Simulation summary

hydroxylated α-cristobalite SiO2(101) (single silanols, 4.9 OH/nm²), reaction O-H* + GaCl3 → O-GaCl2* + HCl (first ligand exchange), 1.63 nm² cell by rev-vdW-DF2//r2SCAN+rVV10 (remark: not checked against measurements) => initial-state adsorption energy ΔE_ads (negative if energetically favourable) -1.13 eV, ΔE from infinitely separated reactants to infinitely separated products -0.38 eV, energy of the adsorbed products relative to the separated reactants, prior to desorption -0.74 eV, volatile by-product desorption energy 0.36 eV
Si(100)-2×1 fully terminated by H–Si–Si–H dimers, reaction Si-H* + SiH2(NMe2)2 → Si-SiH2(NMe2)* + HNMe2 (ligand exchange on a hydrogen-ended surface), 1.18 nm² cell by r2SCAN+rVV10 (remark: not checked against measurements) => initial-state adsorption energy ΔE_ads (negative if energetically favourable) -0.51 eV, ΔE from infinitely separated reactants to infinitely separated products 0.24 eV
β-Si3N4(0001) with 6.0 NH2 and 6.0 NH per nm², etch step (*N)2SiF2 + PF3(g) → (*N)SiF3 + *N(PF2) (PF3 breaking the Si-N back bond; once the site has reacted with 1 HF; the site also has a dative bond to *NH2), 1.50 nm² cell by HSE06-D3(BJ)//r2SCAN+rVV10 with a ωB97M-V cluster correction (remark: not checked against measurements) => binding energy of the reactant to the surface (negative if bound) -0.43 eV
Ge(100)-(2×1), with one H on each dimer atom, etch step (*Ge)2(*GeH)Ge(NH2) + HCl(g) → (*Ge)2GeCl(NH2) + *GeH2 (HCl breaking the Ge-Ge dimer bond), 1.28 nm² cell by rev-vdW-DF2//r2SCAN+rVV10 (remark: not checked against measurements; a proton is already shared or passed in the adsorbed state) => binding energy of the reactant to the surface (negative if bound) -1.00 eV